Calculated properties

Al4Bi3As in P-43m
functional: AMSET without the carriers' screening of phonons (r2SCAN's bands fitted to HSE06's, with spin-orbit coupling)
Seebeck coefficient with 10¹⁹ electrons per cm³ at 900 K by AMSET: -116 μV/K
rate at which polar phonons scatter electrons in the pure crystal at 900 K: 13.4 per ps

Ag2InAlSe4 in No. 82
functional: AMSET without the carriers' screening of phonons (r2SCAN's bands fitted to HSE06's, with spin-orbit coupling)
Seebeck coefficient with 10¹⁹ electrons per cm³ at 900 K by AMSET: -208 μV/K
rate at which polar phonons scatter electrons in the pure crystal at 900 K: 107.5 per ps

In4AsP3 in Amm2
functional: AMSET without the carriers' screening of phonons (r2SCAN's bands fitted to HSE06's, with spin-orbit coupling)
Seebeck coefficient with 10¹⁹ electrons per cm³ at 900 K by AMSET: -142 μV/K
rate at which polar phonons scatter electrons in the pure crystal at 900 K: 34.3 per ps
share of polar phonons in the pure crystal's scattering of electrons at 900 K: 93 %
conductivity with 10¹⁹ electrons per cm³ at 900 K by AMSET: 475 S/cm

tetradymite Bi2Te2S
functional: AMSET without the carriers' screening of phonons (r2SCAN's bands fitted to HSE06's, with spin-orbit coupling)
Seebeck coefficient with 10¹⁹ electrons per cm³ at 900 K by AMSET: -137 μV/K
rate at which polar phonons scatter electrons in the pure crystal at 900 K: 115.4 per ps
share of polar phonons in the pure crystal's scattering of electrons at 900 K: 90 %
conductivity with 10¹⁹ electrons per cm³ at 900 K by AMSET: 186 S/cm

As2Te2Se in No. 166, temperature: 900, carriers: electrons, doping: 19
functional: AMSET, without screening, in r2SCAN with spin-orbit coupling
Seebeck coefficient with 10¹⁹ electrons per cm³ at 900 K by AMSET: -378 μV/K

ScVO2(SO3)2 in No. 14
functional: AMSET without the carriers' screening of phonons (r2SCAN's bands fitted to HSE06's, with spin-orbit coupling)
Seebeck coefficient with 10¹⁹ electrons per cm³ at 900 K by AMSET: -585 μV/K

In5P3S3 in No. 8, temperature: 900, bands: hse06, carriers: electrons, doping: 19
functional: AMSET without the carriers' screening of phonons (r2SCAN's bands fitted to HSE06's, with spin-orbit coupling)
Seebeck coefficient with 10¹⁹ electrons per cm³ at 900 K by AMSET: -213 μV/K
peak power factor with electrons at 900 K by AMSET: 5.5 μW/(cm K²)
peak power factor with electrons at 900 K by AMSET along the best axis: 6.1 μW/(cm K²)
ratio of the best axis's peak power factor with electrons at 900 K by AMSET to the worst axis's at that doping: 1.2
peak figure of merit with electrons at 900 K for an assumed lattice: 0.38

Cu2HgSiTe3S in No. 8
functional: AMSET without the carriers' screening of phonons (r2SCAN's bands fitted to HSE06's, with spin-orbit coupling)
Seebeck coefficient with 10¹⁹ electrons per cm³ at 900 K by AMSET: -294 μV/K
rate at which polar phonons scatter electrons in the pure crystal at 900 K: 86.6 per ps
share of polar phonons in the pure crystal's scattering of electrons at 900 K: 87 %
conductivity with 10¹⁹ electrons per cm³ at 900 K by AMSET: 104 S/cm

KAlSb4 in No. 62
functional: AMSET without the carriers' screening of phonons (r2SCAN's bands fitted to HSE06's, with spin-orbit coupling)
Seebeck coefficient with 10¹⁹ electrons per cm³ at 900 K by AMSET: -318 μV/K
rate at which polar phonons scatter electrons in the pure crystal at 900 K: 65.7 per ps

GaAlSb2 in No. 115
functional: AMSET without the carriers' screening of phonons (r2SCAN's bands fitted to HSE06's, with spin-orbit coupling)
Seebeck coefficient with 10¹⁹ electrons per cm³ at 900 K by AMSET: -286 μV/K
rate at which polar phonons scatter electrons in the pure crystal at 900 K: 18.4 per ps

Cd2GeSiAs4 in No. 82
functional: AMSET without the carriers' screening of phonons (r2SCAN's bands fitted to HSE06's, with spin-orbit coupling)
Seebeck coefficient with 10¹⁹ electrons per cm³ at 900 K by AMSET: -161 μV/K
rate at which polar phonons scatter electrons in the pure crystal at 900 K: 21.5 per ps

Cu2BeSiTe4 in No. 121
functional: AMSET without the carriers' screening of phonons (r2SCAN's bands fitted to HSE06's, with spin-orbit coupling)
Seebeck coefficient with 10¹⁹ electrons per cm³ at 900 K by AMSET: -337 μV/K
rate at which polar phonons scatter electrons in the pure crystal at 900 K: 34.3 per ps

HgGaAlSe4 in No. 82
functional: AMSET without the carriers' screening of phonons (r2SCAN's bands fitted to HSE06's, with spin-orbit coupling)
Seebeck coefficient with 10¹⁹ electrons per cm³ at 900 K by AMSET: -236 μV/K
rate at which polar phonons scatter electrons in the pure crystal at 900 K: 170.7 per ps
share of polar phonons in the pure crystal's scattering of electrons at 900 K: 94 %

Cu2ZnGeTeS3 in No. 1, temperature: 900, bands: hse06, carriers: electrons, doping: 19
functional: AMSET without the carriers' screening of phonons (r2SCAN's bands fitted to HSE06's, with spin-orbit coupling)
Seebeck coefficient with 10¹⁹ electrons per cm³ at 900 K by AMSET: -367 μV/K
peak power factor with electrons at 900 K by AMSET: 14.1 μW/(cm K²)
peak power factor with electrons at 900 K by AMSET along the best axis: 17.9 μW/(cm K²)
ratio of the best axis's peak power factor with electrons at 900 K by AMSET to the worst axis's at that doping: 1.9
peak figure of merit with electrons at 900 K for an assumed lattice: 0.91

Sb2Te2S in No. 166
functional: AMSET without the carriers' screening of phonons (r2SCAN's bands fitted to HSE06's, with spin-orbit coupling)
Seebeck coefficient with 10¹⁹ electrons per cm³ at 900 K by AMSET: -191 μV/K
rate at which polar phonons scatter electrons in the pure crystal at 900 K: 86.5 per ps

Zn3BeTe4 in No. 215
functional: AMSET without the carriers' screening of phonons (r2SCAN's bands fitted to HSE06's, with spin-orbit coupling)
Seebeck coefficient with 10¹⁹ electrons per cm³ at 900 K by AMSET: -479 μV/K
rate at which polar phonons scatter electrons in the pure crystal at 900 K: 117.7 per ps